DFT results

Within HSE06, RbAgCu2H4 (space group F-43m) is found to have a calculated band gap Eg of 0.8 eV.

Within r2SCAN+D3(BJ), C5H4N2O3S2 (space group P-1) (biaxial ε∥ = -1.2%, (001) plane) is found to have a distance from S to its farthest first-shell neighbor of 1.758 angstrom.

Mn3NbCd8 (space group P3m1) (10 GPa) was studied in PBEsol, where its electronic density of states near the Fermi level (within about 0.4 eV) equals 0.579 states/eV per atom, its spin polarization near the Fermi level equals -31.70 % and its highest spin moment of any atom equals 3.666 μB.

Au6CdSb (space group Pmm2) was studied in PBEsol, where its lowest ω_opt(Γ) (< 0 if imaginary) equals 42.37 cm⁻¹.

Sc3Ni4Zn2 (space group C2/m) (on the lattice of Sc3Pd4Zn2) was studied in PBEsol, where its electronic density of states near the Fermi level (within about 0.2 eV) equals 0.653 states/eV per atom, its VRH shear modulus G equals 22.36 GPa, its isotropic Young's modulus in the Voigt–Reuss–Hill (VRH) scheme equals 58.38 GPa, its Hill-averaged Poisson ratio equals 0.306, its aggregate compressional wave velocity VP equals 3.768 km/s and its polycrystalline transverse sound velocity equals 1.994 km/s.

Mg4CdHgBe2Se8 (space group Pm) was studied in PET-MAD-S 1.6 (machine-learned potential), where its cell volume per atom equals 25 A^3/atom.

Within rVV10, Hf4Au4BiSb3 (space group Fmm2) is found to have a cell volume per atom of 25 A^3/atom.

Rb4Te3Se (space group Pm) was studied in PET-OMat-S (machine-learned potential), where its bulk modulus equals 11 GPa.